Calculations on a (100)-oriented surface of hafnium germanate (P-421m, tetragonal) (4.6 Å thin film) with r2SCAN yield a VBM depth below vacuum of 8.05 eV. With vdW-DF-cx, we obtain for a (001)-oriented surface of magnesium sulphide (P42/mnm, tetragonal) (10.2 Å thin film) a VBM depth below vacuum of 6.13 eV. Calculations on a (010)-oriented surface of HgBa2AsSb (P21/m, monoclinic) (14.1 Å thin film) with optB88-vdW yield a VBM depth below vacuum of 3.95 eV. With HSE06, we obtain for a (110)-oriented surface of FeNaFr2Cl6 (Fm-3m, cubic) (11.0 Å thin film) a VBM depth below vacuum of 7.43 eV. With HSE06, we obtain for the (11-20) surface of LiBaP (P-6m2) (8.7 Å film) a VBM depth below vacuum of 2.91 eV. With HSE06, we obtain for a (10-11)-oriented surface of Cr2YO6 (P-31m, trigonal) (12.7 Å thin film) a VBM depth below vacuum of 6.48 eV. Calculations on a (10-10)-oriented surface of Cd3S2Se (P63mc, hexagonal) (10.9 Å thin film) with HLE16 yield a VBM depth below vacuum of 7.14 eV. Calculations on the (010) surface of Sr3Cd2P4 (C2/m) (4.3 Å film) with LDA yield a VBM depth below vacuum of 2.87 eV. Calculations on the (11-20) surface of Sr2AuN (R3m) (3.8 Å film) with r2SCAN yield a VBM depth below vacuum of 2.68 eV. With SG4, we obtain for a (100)-oriented surface of CuCs2BrCl6 (I4/mmm, tetragonal) (7.5 Å thin film) a VBM depth below vacuum of 6.56 eV. With HSEsol, we obtain for a 2D form of PbFI (P4/nmm, tetragonal) (2-layer stack) a VBM depth below vacuum of 7.03 eV. With LDA, we obtain for a 2D form of 1T-hafnium diselenide (1L) a VBM depth below vacuum of 5.72 eV. Calculations on a (100)-oriented surface of ordered Cd0.2Hg0.8Te (Imm2, orthorhombic) (4.6 Å thin film) with PBEsol yield a VBM depth below vacuum of 5.06 eV. Calculations on the (001) surface of NiSeS (P213) (5.7 Å film) with HISS yield a VBM depth below vacuum of 6.39 eV. With LDA, we obtain for a 2D form of VSe2H (R3m, rhombohedral) (5-layer stack) (remark: doubtful) a VBM depth below vacuum of 5.45 eV. Calculations on a (001)-oriented surface of sodium monophosphide (P212121, orthorhombic) (5.0 Å thin film) with r2SCAN yield a VBM depth below vacuum of 2.81 eV. With r2SCAN, we obtain for the (010) surface of Ga2BiSbO8 (Cmmm) (10.0 Å film) a VBM depth below vacuum of 7.96 eV. Calculations on a thin (110)-oriented layer of Rb2TeO2F4 (~10 Å thick ({10-10} of the parent hexagonal lattice)) with PBEsol yield a VBM depth below vacuum of 5.81 eV. With PBEsol, we obtain for the (110) surface of RbUAuSe3 (Cmcm) (4.0 Å film) a VBM depth below vacuum of 3.69 eV. With PBEsol, we obtain for the (010) surface of CsRb4F5 (C2/m) (6.0 Å film) a VBM depth below vacuum of 5.10 eV. With LDA, we obtain for a sheet of α-MgCl2 (R-3m) (1 layer) a VBM depth below vacuum of 8.85 eV. With HSE06, we obtain for a (001)-oriented surface of NbVO4 (C2/m, monoclinic) (12.5 Å thin film) a VBM depth below vacuum of 5.53 eV. With SCAN+rVV10, we obtain for a (010)-oriented surface of ZnBeTe2 (Cm, monoclinic) (10.3 Å thin film) a VBM depth below vacuum of 5.45 eV. With r2SCAN, we obtain for a (110)-oriented surface of ordered GeSe0.25Te0.75 (P2/c, monoclinic) (10.4 Å thin film) (remark: doubtful: the cells may differ in a second way, such as a distortion that only some of them made, so their differences needn't come from the stated change) a VBM depth below vacuum of 4.61 eV.